DFT results

DFT (r2SCAN) predicts that orthorhombic Nd₇Li₈Ge₁₀ (No. 65) has an average partial charge on lithium by Bader partitioning of 0.83 e, an average partial charge on neodymium by Bader partitioning of 1.42 e and an average partial charge on germanium by Bader partitioning of -1.66 e. DFT (r2SCAN) predicts that tetragonal PdTaTi₂ (No. 123) has a 3d-projected electron count per Ti site in the occupied bands of 2.8, an occupied Ti 3d band center relative to the Fermi level of -1.64 eV, a 5d-projected electron count per Ta site in the occupied bands of 4.2, an occupied Ta 5d band center relative to the Fermi level of -1.71 eV, a 4d-projected electron count per Pd site in the occupied bands of 9.2 and an occupied Pd 4d band center relative to the Fermi level of -4.00 eV. DFT (r2SCAN) gives hexagonal CuLaSi (No. 187) a NN Cu–Si separation of 2.41 Å and a NN La–Cu separation of 3.22 Å. DFT (r2SCAN) predicts that tetragonal RuSc₂ (No. 139) has a NN Sc–Ru separation of 2.74 Å. DFT (r2SCAN) gives Tb2AuAl6Si4 (R-3m) a B_0 of 91 GPa. r2SCAN+rVV10 predicts that monoclinic Zn₂LaSr₂As₄ (No. 12) has a V_zz at the Sr nucleus of 1.50 ×10²¹ V/m², a η_Q(Sr) of 0.70, a magnitude of the Sr quadrupole coupling constant of 11.0 MHz, a frequency of the uppermost Sr NQR line of 1.76 MHz, a V_zz at the La nucleus of -1.67 ×10²¹ V/m² and a η_Q(La) of 0.06. DFT (r2SCAN) gives orthorhombic Ga₃Fe₅Si₂ (No. 63) a 3p-projected electron count per Si site in the occupied bands of 3.0 and an occupied Si 3p band center relative to the Fermi level of -4.31 eV. hybrid DFT (HSE06) predicts that Cs2RbLaCl6 (C2/m) has a calculated band-gap energy of 6.49 eV. DFT (r2SCAN) gives tetragonal V₂Mg₂SrO₈ (No. 110) a mean Bader basin volume V_Bader of Sr of 17.3 Å^3, a mean Bader basin volume V_Bader of Mg of 4.6 Å^3, a mean Bader basin volume V_Bader of V of 7.3 Å^3 and a mean Bader basin volume V_Bader of O of 14.6 Å^3. DFT (r2SCAN) gives Ta5Ru3 (Cmmm) a V/N of 16.1 Å3/atom. r2SCAN + spin-orbit coupling predicts that hexagonal AgLa₃SiSe₇ (No. 173) has a bandgap (r2SCAN, SOC included) of 1.85 eV. r2SCAN+rVV10 shifted to the HSE06 gap predicts that tetragonal CaSrRb₂As₂ (No. 115) has a static refractive index n(0) of 2.37, an ε_inf of 5.60, a refractive index at 589 nm of 2.75, a double refraction at long wavelengths of 0.029, a birefringence at a wavelength of 589 nm of 0.031 and a threshold energy for direct absorption of 1 per micrometer of 2.25 eV.